DFT results

PBE run on MgZnHg2Te4 [I-4] (remark: doubtful: it includes the strain energy of another functional's geometry) finished: MgZn3Te4–MgHg3Te4 mixing energy (I-42m endmembers as reference) = 1.669 meV/atom